With hybrid DFT (HSE06), we obtain for N$_{S}$ in orthorhombic MgCd$_{2}$Se$_{2}$S in Cmc2$_{1}$ (remark: further charges may be stable) a (0/-1) level relative to the valence band maximum of 0.44 eV and a (0/-1) level's depth below the conduction band minimum of 2.03 eV.
With hybrid DFT (HSE06), we obtain for Dy$_{Ca}$ in monoclinic Ba$_{2}$CaAl$_{2}$P$_{4}$ in C2/m (remark: 4f levels left out) a (+1/0) level relative to the valence band maximum of 1.00 eV and a (+1/0) level's depth below the conduction band minimum of 0.02 eV.
Calculations on Li$_{Ca}$ in anti-Ruddlesden-Popper Ca$_{4}$Sb$_{2}$O (crystallographic site 4c, frac. coords. [0, 0.5, 0]) with r²SCAN+rVV10 with HSE06 band edges yield a (0/-1) level relative to the valence band maximum of 0.01 eV and a (0/-1) level's depth below the conduction band minimum of 1.53 eV.
With hybrid DFT (HSE06), we obtain for Sc on Hf's site next to Ta on Hf's site in HfZrO4 in Pc (an ordered alloy) (remark: some electrons of Sc_Hf–Ta_Hf(-4) may be the host's own) a (-1/-4) level relative to the valence band maximum of 5.21 eV and a (-1/-4) level's depth below the conduction band minimum of 0.37 eV.
With hybrid DFT (HSE06), we obtain for Al vacancy in CuAlCl4 in P-42c (remark: further charges may be stable) a (-1/-2) level relative to the valence band maximum of 1.17 eV, a (-1/-2) level's depth below the conduction band minimum of 3.32 eV, a (-2/-3) level relative to the valence band maximum of 4.16 eV and a (-2/-3) level's depth below the conduction band minimum of 0.33 eV.
Calculations on As vacancy in RbGe3As3 in Pnma (site 4c at 0.12 0.25 0.42) with hybrid DFT (HSE06) (remark: further charges may be stable) yield a (+1/0) level relative to the valence band maximum of 0.64 eV and a (+1/0) level's depth below the conduction band minimum of 0.58 eV.
With r²SCAN with HSE06 band edges, we obtain for Sn$_{Hf}$ in polar orthorhombic HfO$_{2}$ in Pca2$_{1}$ (remark: further charges may be stable) a (0/-2) level relative to the valence band maximum of 4.38 eV and a (0/-2) level's depth below the conduction band minimum of 1.71 eV.
Calculations on H$_{i}$-Mg$_{Si}$ in β-Si$_{3}$N$_{4}$ with PBE0 yield a (0/-1) level relative to the valence band maximum of 1.08 eV and a (-1/-3) level relative to the valence band maximum of 5.06 eV.